compound & space group & theory & electron effective mass [mₑ] \\
\hline
orthorhombic GeHfO8Pb2 & Cmmm & r²SCAN & 0.21 \\
monoclinic GaSbO4 (gallium antimonate) & P2/c & r²SCAN+D3(BJ) & 0.23 \\